Q: What does HSE06 hybrid DFT give for Sn₂Pd₂Te₅Se₃ (space group No. 1)?
A: The mean density of states in a window of roughly ±0.4 eV centred on EF is 0.402 states/eV per atom.

Task: estimate the GGA-PBEsol result for Zr₂Ti₄C₅ (space group No. 166).
Answer: mean density of states in a window of roughly ±0.4 eV centred on EF 0.468 states/eV per atom

Task: estimate the r2SCAN meta-GGA result for La4Ag3Cu (space group P4/mmm).
Answer: mean density of states in a window of roughly ±0.4 eV centred on EF 0.963 states/eV per atom

Task: estimate the HSE06+D3(BJ) result for PtSeTe (space group No. 12).
Answer: mean density of states in a window of roughly ±0.4 eV centred on EF 0.244 states/eV per atom

Task: estimate the HSE06 hybrid DFT result for a neutral Hf vacancy (6-fold site) in ScHf5Si4 (space group P4/m) (40-atom cell).
Answer: mean density of states in a window of roughly ±0.4 eV centred on EF 0.534 states/eV per atom

Q: What does GFN1-xTB (tight binding) give for W₃NbS₆Se₂ (space group No. 38)?
A: The mean density of states in a window of roughly ±0.4 eV centred on EF is 0.352 states/eV per atom.

Task: estimate the HSE06 hybrid DFT result for a tin substitutional on arsenic (Sn_As) in Ni₅ZrAs (space group No. 123) (1 in 4).
Answer: mean density of states in a window of roughly ±0.4 eV centred on EF 0.273 states/eV per atom

Task: estimate the BEEF-vdW result for Ru₂ZrBa₃O₉ (space group No. 194).
Answer: mean density of states in a window of roughly ±0.4 eV centred on EF 0.486 states/eV per atom

Q: What does mBEEF give for a neutral Te vacancy in Mg2Cd2S3Te (space group Cmmm) (32-atom cell)?
A: The mean density of states in a window of roughly ±0.4 eV centred on EF is 0.066 states/eV per atom.

Q: What does GGA-PBEsol give for neutral interstitial gold (Auᵢ) in AuPd₈Sr₃ (space group No. 12) (36-atom cell) (remark: doubtful: a label or description may not fit the structure that was computed)?
A: The mean density of states in a window of roughly ±0.4 eV centred on EF is 0.606 states/eV per atom.

Task: estimate the SG4 result for a cadmium substitutional on indium (Cd_In) in InTa₃ (space group No. 223) (1 in 8).
Answer: mean density of states in a window of roughly ±0.4 eV centred on EF 1.223 states/eV per atom

Q: What does GGA-PBEsol give for a manganese substitutional on magnesium (Mn_Mg) (site 1 of 2) in Pt₁₂Mg₃Ge (space group No. 123) (1 in 6)?
A: The mean density of states in a window of roughly ±0.4 eV centred on EF is 0.689 states/eV per atom, the DOS spin polarization near EF is 8.11 %, the M_tot per cell is 3.139 Bohr magnetons and the largest on-site spin moment is 3.552 Bohr magnetons.

Q: What does r2SCAN meta-GGA give for HoB₁₂ (space group No. 225)?
A: The mean density of states in a window of roughly ±0.4 eV centred on EF is 0.170 states/eV per atom, the DOS spin polarization near EF is -59.10 % and the largest on-site spin moment is 3.932 Bohr magnetons.

Task: estimate the WC result for a neutral molybdenum antisite on the platinum site (Mo_Pt) in PtCo₄Mo (space group No. 216) (24-atom cell).
Answer: mean density of states in a window of roughly ±0.4 eV centred on EF 1.506 states/eV per atom, DOS spin polarization near EF -36.50 %, M_tot per cell 18.42 Bohr magnetons and largest on-site spin moment 1.208 Bohr magnetons

Q: What does r2SCAN+SOC give for an iodine substitutional on selenium (I_Se) in AgRh₂Se₄ (space group No. 141) (1 in 16)?
A: The mean density of states in a window of roughly ±0.4 eV centred on EF is 0.434 states/eV per atom.

Q: What does BEEF-vdW give for Ca5Bi3 (space group P63/mcm)?
A: The mean density of states in a window of roughly ±0.4 eV centred on EF is 0.310 states/eV per atom.

Q: What does r2SCAN meta-GGA give for B substituting for C (next to 3 Mo and 1 Ta) in TaMoSiC3 (space group P3m1) (1 in 12) (remark: doubtful: the average over energy may be far from the value at the Fermi level itself, and can even change the other way)?
A: The mean density of states in a window of roughly ±0.4 eV centred on EF is 0.415 states/eV per atom.

Task: estimate the GGA-PBEsol result for a neutral missing titanium atom (v_Ti) in a sheet of GeTiTe₃ (30-atom cell).
Answer: mean density of states in a window of roughly ±0.4 eV centred on EF 0.482 states/eV per atom, M_tot per cell 0.000 Bohr magnetons and largest on-site spin moment 0.000 Bohr magnetons

Task: estimate the GGA-PBEsol result for Bi₂Mg (space group No. 12).
Answer: mean density of states in a window of roughly ±0.4 eV centred on EF 0.476 states/eV per atom

Q: What does rev-vdW-DF2 give for Ni₆Fe₅Mn (space group No. 123)?
A: The mean density of states in a window of roughly ±0.4 eV centred on EF is 0.983 states/eV per atom, the DOS spin polarization near EF is -5.99 % and the largest on-site spin moment is 2.477 Bohr magnetons.

Task: estimate the OFR2 result for Sc₃AsTe (space group No. 11).
Answer: mean density of states in a window of roughly ±0.4 eV centred on EF 0.794 states/eV per atom

Q: What does r2SCAN meta-GGA give for a zirconium substitutional on hafnium (Zr_Hf) in Ti₅HfC₃ (space group No. 12) (1 in 4)?
A: The mean density of states in a window of roughly ±0.4 eV centred on EF is 0.610 states/eV per atom.

Q: What does HSE06 hybrid DFT give for a palladium substitutional on iridium (Pd_Ir) (site 1 of 2) in Al₁₆Ir₇Ti₆ (space group No. 225) (1 in 7)?
A: The mean density of states in a window of roughly ±0.4 eV centred on EF is 0.329 states/eV per atom.

Task: estimate the GGA-PBEsol result for a sodium substitutional on copper (Na_Cu) (site 1 of 2) in famatinite (Cu₃SbS₄) (1 in 12).
Answer: mean density of states in a window of roughly ±0.4 eV centred on EF 0.313 states/eV per atom

Q: What does r2SCAN meta-GGA give for a neutral missing palladium atom (v_Pd) (12-fold site) in Al₂Pd₅Np (space group No. 69) (32-atom cell)?
A: The mean density of states in a window of roughly ±0.4 eV centred on EF is 0.480 states/eV per atom, the M_tot per cell is 0.062 Bohr magnetons and the largest on-site spin moment is 3.776 Bohr magnetons.

Task: estimate the optPBE-vdW result for a neutral missing yttrium atom (v_Y) (next to 3 C) in Y₆C₂N (space group No. 12) (36-atom cell) (remark: doubtful: the average over energy may be far from the value at the Fermi level itself, and can even change the other way).
Answer: mean density of states in a window of roughly ±0.4 eV centred on EF 0.794 states/eV per atom

Q: What does HISS+SOC give for a tin substitutional on magnesium (Sn_Mg) in Al₄YMg (space group No. 164) (1 in 6)?
A: The mean density of states in a window of roughly ±0.4 eV centred on EF is 0.372 states/eV per atom.

Q: What does GGA-PBEsol give for a tungsten substitutional on zirconium (W_Zr) in Al₅Ni₂Zr (space group No. 139) (1 in 5)?
A: The mean density of states in a window of roughly ±0.4 eV centred on EF is 0.296 states/eV per atom.

Task: estimate the r2SCAN meta-GGA result for neutral interstitial indium (Inᵢ) in Sn₃InRh₄La₂ (space group No. 115) (30-atom cell).
Answer: mean density of states in a window of roughly ±0.4 eV centred on EF 0.547 states/eV per atom

Task: estimate the GGA-PBEsol result for a sulfur substitutional on selenium (S_Se) in NiY₅Se₄ (space group No. 87) (1 in 12).
Answer: mean density of states in a window of roughly ±0.4 eV centred on EF 0.604 states/eV per atom

Task: estimate the N12 result for an aluminum substitutional on copper (Al_Cu) in CuSr₂O₃ (space group No. 71) (1 in 5) (remark: doubtful: the average over energy may be far from the value at the Fermi level itself, and can even change the other way).
Answer: mean density of states in a window of roughly ±0.4 eV centred on EF 0.143 states/eV per atom

Q: What does HSE06 hybrid DFT give for a neutral S vacancy (site 3 of 4) in NbMoS2Se2 (space group Pm) (24-atom cell)?
A: The mean density of states in a window of roughly ±0.4 eV centred on EF is 0.320 states/eV per atom.